DFT results

crystal & system & theory & remark & result \\
\hline
clean amorphous Al$_2$O$_3$ surface & ligand transfer O* + SF4 → O-SF3* + F*, which hands F to a top Al atom (originally bonded to 3 O), surface unit cell of 1.11 nm² & HSE06-D3(BJ)//r2SCAN+rVV10 & not checked against measurements; a ligand has nearly transferred in the adsorbed state; one patch of a glass that a learned potential made & E$_{ads}$ before reaction (negative = bound) -1.08 eV \\
single Pt adatom on a pseudomorphic Pt monolayer on W(110) & - & r2SCAN+rVV10 & the added element's arrangement is assumed & shortest distance to an Pt atom at the transition state of the lowest-barrier hop 2.53 angstrom; height above the topmost atom of the clean surface at the saddle point of the lowest-barrier hop 2.10 angstrom; atoms-in-molecules (AIM) charge at the saddle point of the minimum-barrier hop -0.27 e; magnitude of the Hirshfeld atomic spin population N↑ − N↓ of the adatom at the easiest hop's saddle point 0.00 μB \\
rs-GaN with 16.7 cation% Mg and 16.7 cation% Hf & stress-free, Ga$_{32}$Mg$_8$Hf$_8$N$_{48}$ SQS supercell, one configuration & r2SCAN+rVV10 & - & average Bader charge of Ga 1.72 e; average Bader charge of Hf 2.42 e; average Bader charge of Mg 1.72 e; average Bader charge of N -1.84 e \\
AlH(Me-amd) adsorbed on Al-terminated RuAl(100) & Me-amd: N,N'-dimethylacetamidinate & rev-vdW-DF2 & this method missed its lab check; some starts fell apart, so it may be short-lived & formation energy referenced to solid Al and gas-phase CH$_4$, NH$_3$ and H$_2$ 2.37 eV \\
clean GaN(10-10) & surface N atom (bonded to 3 Ga, and to Mo of the adsorbate; 0.1 Å above the adsorbate-free surface's top heavy atom) beside reacted MoO2Cl2 (split into ClMoO2 (on Ga and N) and Cl (on Ga)), θ = 1.01 nm⁻² & r2SCAN ΔSCF on r2SCAN+rVV10 geometries & its lab check passed, but had no case like this; other products may be lower & nitrogen 1s ionisation energy referred to the adsorbate-free surface's vacuum level after calibration against a single measured line 402.46 eV; ΔE$_B$(N 1s) relative to the substrate line 0.67 eV; N 1s CLS in the initial-state approximation, relative to the substrate peak 0.69 eV; final-state (screening) contribution to the N 1s binding energy shift from the substrate line -0.02 eV \\
1T-PtSe$_2$ monolayer, free-standing, with one top-side Se point vacancy and one Sn atom & binding site reached from above the sheet & r2SCAN+rVV10 & - & Bader charge on the Sn atom 0.80 e; Hirshfeld spin moment of Sn 0.14 μB; total spin moment M$_{tot}$ 2 μB; closest Sn–Pt distance 2.74 angstrom \\
InGaZnO$_4$ in the amorphous state & Ga atom (bonded to 4 O; 2.29 Å from the defect) at an O vacancy (charge +2; the missing O was bonded to 2 Ga and 1 Zn; nearest metals Ga at 2.3 Å, Zn at 2.4 Å, Ga at 2.4 Å, Ga at 3.1 Å and In at 3.5 Å) & LAK on r2SCAN geometries & such values missed their lab check; a learned potential made the glass; the sign means little, as η is near 1 & ⁷¹Ga C_Q -21.1 MHz \\
gaseous AsHCl2⁻ & doublet, anion of: dichloroarsine & ωB97X-D3(BJ) & - & r(As-H) 1.513 angstrom; centre-to-ligand As–Cl distance 2.463 angstrom; Cl–As–Cl valence angle 170 °; θ(Cl–As–H) 85 ° \\
wurtzite-type Al$_{0.67}$Sc$_{0.33}$N with lanthanum substituted on 8.33% of the cation sites & (0001) film, biaxial strain ε = +1%, one Al$_{28}$Sc$_{16}$La$_4$N$_{48}$ quasirandom cell, no domain walls & PBEsol & the same calculation in r2SCAN+rVV10 missed its lab check & clamped-film piezoelectric coefficient d$_{33}$,f along the film normal 15.86 pm/V \\
Si(111), with one H on each top Si atom, after adsorbing 5.2 HF per nm² & removal of one surface atom as SiF4(g), 1.15 nm² cell & HSE06//r2SCAN+rVV10 & not checked against measurements; a rebuilt layer, which a real surface needn't reach; an upper bound & ΔE$_{rem}$ (minimum over sites found, any ligands supplied by the surface) -0.21 eV \\
Sn ad-cluster of 3 atoms on Ti(0001) & lowest total energy among the structures sampled, no cluster-surface reaction & PBEsol & the same calculation in r2SCAN+rVV10 missed its lab check; the program warned about an electronic state; the slab's magnetism may be an artefact & energy gain per atom on clustering of isolated adatoms (positive if clustering is favourable) 0.14 eV; ΔE for detaching one adatom to infinite separation on the surface 0.26 eV; cohesive energy per atom of the adsorbed cluster, including its bonding to the surface, vs. free atoms (positive = bound) 4.70 eV \\
breakdown of IrCl(CO)$_2$ already adsorbed on Al/Ir-terminated IrAl(110) into IrCl(CO)* and CO* & - & RPBE//rev-vdW-DF2 & the barrier may be too low, as DFT didn't follow the whole path & intrinsic activation energy of the surface step, from the adsorbed reactant 0.11 eV \\